First-principles data

Calculations on monoclinic CaAl2Si3O10 (Cc, monoclinic) with DFT (r2SCAN) yield an average Bader volume per Ca atom of 13.6 Å^3, an average Bader volume per Al atom of 3.5 Å^3, an average Bader volume per Si atom of 2.8 Å^3 and an average Bader volume per O atom of 18.2 Å^3.